Calculated properties

| Crystal | Symmetry | System | Method | Remark | Result | experiment |
|---|---|---|---|---|---|---|
| strontium iridium oxide (SrIrO₃) | R3̄c | - | DFT (r2SCAN) | - | G-modulus 68.4 GPa; tensile modulus 183 GPa; transverse contraction ratio 0.34; universal anisotropy index A^U 0.21 | - |
| cinnabar (HgS) | P3221 | S vacancy | r²SCAN+rVV10 with HSE06 band edges | further charges may be stable | charge-state transition level (+2/0) referenced to the VBM 0.63 eV; charge-state transition level (+2/0) under the CBM 1.58 eV | - |
| intermetallic FeRhIr₆ | P4/mmm | - | r²SCAN + spin-orbit coupling | - | Fe orbital moment for magnetization along the c axis 0.094 μ_B; μ_orb of Fe (spins ∥ a) 0.089 μ_B | - |
| V4GeAsN2 | P-6m2 | - | DFT (r2SCAN) | - | universal anisotropy index A^U 0.56 | - |
| MoIr2Zn2 | Cmmm | 193Ir Mössbauer spectrum | DFT (r2SCAN) | - | iridium quadrupole splitting Δ 2.20 mm/s; electric field gradient Vzz at Ir 14.2 ×10²¹ V/m²; iridium electric field gradient (EFG) asymmetry parameter 0.23 | - |
| intermetallic Nb₃CrMn₂ | P4/mmm | - | DFT (r2SCAN) | - | ΔE_hull 93 meV atom⁻¹ | - |
| intermetallic Ni₈Ga | I4/mmm | - | r²SCAN + spin-orbit coupling | - | magnetocrystalline anisotropy coefficient -0.49 MJ/m³; magnetic anisotropy energy (MAE) -0.037 meV per magnetic atom | - |
| intermetallic MnRhIrPt | Pmmm | - | r²SCAN + spin-orbit coupling | - | magnetocrystalline anisotropy coefficient 0.28 MJ/m³; magnetic anisotropy energy (MAE) 0.099 meV per magnetic atom | - |
| copper(I) azide (CuN₃) | I4₁/a | geometry optimized with r2SCAN | G0W0 from HSE06 | - | calculated band-gap energy 3.41 eV | band gap = 4.17 eV |
| lanthanum cobalt hafnium nitride (LaCoHf₂N₄) | Cmcm | - | r²SCAN + spin-orbit coupling | - | magnetocrystalline anisotropy coefficient 0.58 MJ/m³; magnetic anisotropy energy (MAE) 0.36 meV per magnetic atom; magnetic anisotropy field HK 6.1 T; hardness parameter κ 3.60; theoretical limit of the magnetic energy product (BH)_max 11 kJ/m³ | - |
| amorphous GeO2 | - | interstitial Ti, mean over sites, Fermi level at the valence band's top, against ω-Ti | DFT (r2SCAN) | the same calculation in HSE06 failed its lab check; a learned potential made the glass | formation energy of the defect with charge +2 -6.32 eV | - |
| intermetallic AgAuGa₄ | P4/mmm | Au-197 Mossbauer data | DFT (r2SCAN) | - | gold quadrupole splitting Δ 0.25 mm/s; electric field gradient Vzz at Au 2.35 ×10²¹ V/m²; gold electric field gradient (EFG) asymmetry parameter 0.00 | - |